Within DFT-HSE06, Pb2WO5 [C2/c] is found to have a mean atomic volume of 15.1 Å³/atom. Within SevenNet-0 (machine-learned potential), TiHf2Ge6 [C222] is found to have a mean atomic volume of 17.2 Å³/atom. Ti2NbCu [Fm-3m] was studied in r2SCAN+SOC, where its enthalpy of formation equals 0.03 eV per atom. Within r2SCAN+rVV10, Y2Co2In [Immm] is found to have a mean atomic volume of 20.3 Å³/atom. Within AM05, BiCuHfS4 [Imma] (remark: doubtful: it includes the strain energy of another functional's geometry) is found to have an enthalpy of formation of -0.78 eV per atom. SrW2O6 [C2/m] (-1% biaxial strain parallel to (001)) was studied in DFT-HSE06, where its mean atomic volume equals 13.8 Å³/atom. Sr2RuGa [R3m] was studied in SevenNet-l3i5 (machine-learned potential), where its mean atomic volume equals 34.1 Å³/atom. Rb3KSe2 [P-4m2] was studied in DFT-PBEsol, where its static dielectric constant κ equals 6.2. Sc3ZnGa3Ge2 [P-62m] was studied in DFT (LDA), where its theoretical VBM–CBM gap equals 0.00 eV. Within DFT-r2SCAN, B3 ZnO (uniaxial strain ε = +1.5% along [001]) is found to have an orientation-averaged phonon thermal conductivity at room temperature of 54.18 W/mK, a κL (⊥ c, 300 K) of 52.92 W/mK, a c-axis component of the lattice thermal conductivity tensor at room temperature of 56.69 W/mK and a lattice thermal conductivity (κxx + κyy + κzz)/3 at room temperature with one isotope per element of 60.74 W/mK. In experiments on unstrained ZnO (P63mc), the thermal conductivity is 54 W/(m K) (single crystal, along c, 300 K). In experiments on unstrained ZnO (wurtzite, P63mc), the thermal conductivity is 0.54 W/(cm K) (approximate value) and the thermal conductivity is 60 W/(m K) (in the basal plane). RbGaPH [P6_3mc] (using the RbAlPH cell parameters) was studied in DFT-PBEsol, where its static dielectric constant κ equals 9.9. Ti4Pt4GeSi3 [I-42m] was studied in PET-OMAD-S (machine-learned potential), where its incompressibility equals 170 GPa. Within DFT-r2SCAN, Ta2Nb2V2AsP5 [Cm] is found to have a density ρ of 7.962 g/cm^3, a ⟨dNN⟩ of 2.465 Å, a length of lattice vector a of 11.72 Å, a lattice parameter b of 3.290 Å, a cell parameter along the c axis of 9.916 Å and a ∠(a, c) of the conventional cell of 106.3 deg. K3P [P6_3/mmc] was studied in TM, where its mean atomic volume equals 34.2 Å³/atom. Within PET-MAD-S 1.6 (machine-learned potential), In5GaAs3PSb2 [P1] (+2.4% (010) biaxial strain, out-of-plane dimension fixed) is found to have a frequency of the lowest Γ-point optical mode (negative values denote imaginary frequencies) of 49.91 cm⁻¹. Within DFT-PBEsol, In3Al2N2P3 [R3m] is found to have an enthalpy of formation of -0.23 eV per atom. Within DFT-PBEsol, SrCuSbF [P4/nmm] is found to have a C33 of 74.90 GPa, a C44 of 38.30 GPa, a νH of 0.311, a longitudinal wave velocity of the polycrystalline aggregate of 3.945 km/s, a shear sound speed (polycrystalline) of 2.064 km/s and a Debye characteristic temperature from elastic data of 253.0 K. Mg2Hg4Se5Te [P3m1] was studied in r2SCAN+SOC, where its mean atomic volume equals 29.3 Å³/atom. NbZn2Ga [P4/mmm] (uniaxial strain ε = -2.25% along [100]) was studied in DFT-r2SCAN, where its density of states within about 0.2 eV of the Fermi energy equals 0.197 states/eV per atom, its average vF equals 7.984 10⁵ m/s, its strain energy Es equals 5.102 meV atom⁻¹ and its uniaxial stress σ (positive in tension) equals -4.637 GPa. Within MACE-MPA-0 (machine-learned potential), SrInSnH [P3m1] (remark: without LO-TO splitting) is found to have a highest phonon wavenumber at q = 0 (without LO–TO splitting) of 1000 cm⁻¹. LiBa4AgC2O10 [I-42m] was studied in DFT-HSE06 (remark: doubtful), where its harmonic average of the effective mass of holes over crystal directions equals 2.027 m₀. Within PET-MAD-S 1.6 (machine-learned potential), SrAuAs [P6_3/mmc] is found to have a mean atomic volume of 24.7 Å³/atom. Within SevenNet-l3i5 (machine-learned potential), V2Ru [P4/mmm] (remark: without LO-TO splitting) is found to have a highest phonon wavenumber at q = 0 (without LO–TO splitting) of 278 cm⁻¹. Within MACE-MPA-0+D3(BJ) (machine-learned potential), CsKRb2Mg4P4 [I4mm] (+2% biaxial strain parallel to (100)) is found to have a mean atomic volume of 26.1 Å³/atom.